r²SCAN predicts that Ba3LuRu2O9 in #194 has a bulk modulus of 134 GPa.